First-principles data

HSE06 ΔSCF run on atomistic model 3 of SiO2 on the (001) surface of silicon, O atom (bonded to 2 Si at 1.62 to 1.64 Å with an angle of 140°; 4.1 Å from the defect's centre; 0.6 Å into the amorphous SiO2 from the interface) at a Si vacancy with added H (charge -1; 3.0 Å into the Si from the interface) in a stack (remark: atoms' shifts narrowly missed their lab check; one small model of the interface; atoms move off their sites) finished: E_B − ⟨E_B⟩ for O 1s (average taken inside the amorphous SiO2 without the defect) = -1.25 eV
PBEsol on HSE06 geometries run on zircon (ZrSiO4), P dopant on a Si site, charge 0, spin 1/2, about Cs symmetry, nucleus: Si with 4 O at 1.61 to 1.63 Å, 3.67 Å from the atom with the most spin, mean of 2 alike (remark: this charge is never the stable one; not a gapped ground state in this method) finished: spin-up minus spin-down electron count in the atom's Voronoi cell = 0.004 electrons
LDA run on wurtzite GaN co-doped with Be (4.17% of cation sites) and Ge (4.17% of cation sites), stress-free, one quasi-random Ga44Be2Ge2N48 cell, single domain (remark: not checked against measurements) finished: C11 = 368 GPa, C12 = 136 GPa, C13 = 99 GPa, C33 = 409 GPa, C44 = 97 GPa
r²SCAN run on rocksalt magnesium monoxide, B–B defect pair (B_Mg–B_Mg), charge +2, Ci symmetry, local vibrational mode: the 7th highest of 8, shared by the defect's B and B (remark: its lab check passed, but had no case like this) finished: harmonic frequency shift Δω of the defect with a ¹⁰B–¹⁰B pair relative to ¹¹B–¹¹B = 21.9 cm-1
HSE run on Pt_ad on free-standing monolayer PdSe2 (pentagonal) (remark: such values missed their lab check) finished: E(2−/−) - E_VBM = 2.69 eV, E_CBM - E(2−/−) = -0.47 eV, ε(-1/-2) − E_vac = -3.29 eV
HSEsol run on zircon-type hafnium(IV) silicate, Ti–La defect pair (Ti_Hf–La_Hf), in its lowest form at each charge (remark: the supercell may bias an open shell's anisotropy; not checked against measurements) finished: gradient of formation energy against tensile biaxial strain, (001) plane, charge +1, p-type limit (E_F at VBM) = -141 meV/%, rate of change of the formation energy with uniaxial-stress tensile strain along [100], q = +1, Fermi energy at the valence band edge, lowest value over orientations = -74 meV/%, max. dE_f/dε over orientations (uniaxial stress ∥ [100], tensile ε > 0, q = +1, E_F = E_VBM) = -59 meV/%
DD-r2SCAN run on bixbyite yttrium(III) oxide, N–Ge defect pair (N_O–Ge_Y), in its lowest form at each charge (remark: not checked against measurements) finished: V_rel (q = -2, E_F = VBM) = 11.2 Å³, relaxation volume in charge state -2 with the Fermi level at the conduction band minimum = 1.9 Å³, minimum dE_f/dε over defect orientations for biaxial tensile strain in the (001) plane, q = -2, E_F at the VBM = -121 meV/%, maximum dE_f/dε over defect orientations for biaxial tensile strain in the (001) plane, q = -2, E_F at the VBM = -98 meV/%, rate of change of the formation energy with uniaxial-stress tensile strain along [110], q = -2, Fermi energy at the valence band edge, lowest value over orientations = -71 meV/%, max. dE_f/dε over orientations (uniaxial stress ∥ [110], tensile ε > 0, q = -2, E_F = E_VBM) = -9 meV/%
HSE run on polar orthorhombic Pca21 phase of HfO2 with sulfur on 6.25% of the anion sites, stress-free, Hf32O60S4 cell (remark: not checked against measurements) finished: unit-cell parameter a = 5.296 Å, b = 5.121 Å, lattice parameter c = 5.084 Å
PBEsol + Landauer transport run on F at the (210)[001] Σ5 STGB of bcc W, substituting for W, 1.11 solute atoms per nm² (remark: the same calculation in r2SCAN missed its lab check on pure metals' clean boundaries; the functionals differ widely on the added resistance; may not be converged) finished: change in specific resistance relative to the clean grain boundary = -0.1 fΩ m², AR = 1.23 fΩ m², ⟨R⟩, average electron reflection probability = 53.4 %, area-normalised Landauer conductance, G/A = 0.4348 ×10¹⁵ S/m²
r²SCAN run on amorphous In-Zn oxide (In:Zn = 2:1), O atom (bonded to 3 In; 3.14 Å from the defect) at interstitial H (charge +1; as a hydroxyl; nearest metals Zn at 2.3 Å, Zn at 2.4 Å, In at 2.7 Å, Zn at 2.9 Å and In at 2.9 Å) (remark: not checked against measurements; a learned potential made the glass; without the cell's charged background, about 0.2 eV higher per unit of positive charge; with the core hole its sign may differ) finished: O 1s binding energy shift in the initial-state approximation, relative to the O mean in the pristine film = -0.24 eV, initial-state oxygen 1s core-electron binding energy minus that of the same atom without the defect = 0.16 eV
r²SCAN run on zinc-blende ZnSe (F-43m), Li on Zn's site next to a vacancy of Zn, charge -1, Cs symmetry, local vibrational mode: the highest of 2 finished: fraction of the mode's kinetic energy localized on the defect's Li atom = 0.94, fraction of the mode's kinetic energy on a Se atom 2.44 Å from the defect's Li atom (larger fraction of 2 such atoms) = 0.03, lesser of the fractional contributions to the mode kinetic energy from the 2 Se neighbours 2.44 Å away from the Li of the defect = 0.03, angle between ⟨110⟩ and the displacement of the defect Li atom = 0 deg
PBEsol ΔSCF on r2SCAN+rVV10 geometries run on F-terminated monoclinic HfO2(001) (7.6 bridging F/nm²), B atom (bonded to 4 H and B; 1.8 Å above the adsorbate-free surface's top heavy atom) of intact adsorbed B2H6, coverage 0.95 per nm² (remark: its lab check passed, but had no case like this; one of several forms of this termination; the surface is metastable, as it has a lower form; at best metastable, as a reacted form is lower) finished: B 1s BE (vs. E_vac of the adsorbate-free surface, one-point calibration to experiment) = 196.54 eV